Simulation summary

Compound & Symmetry & Case & Theory & Remark & Initial-state contribution to the Cu 2p core-level shift relative to substitutional Cu on the Hf site in charge state -3 [eV] \\
\hline
monoclinic HfO2 & P21/c & N on O's site next to interstitial Cu, charge +2, on the O site with 3 Hf at 2.04 to 2.14 Å, atom: Cu with 1 N at 1.84 Å, 3 O at 1.84 to 1.89 Å and 2 Hf at 2.56 Å, part of the defect & r²SCAN ΔSCF & such values missed their lab check, which had only other elements & 7.74 \\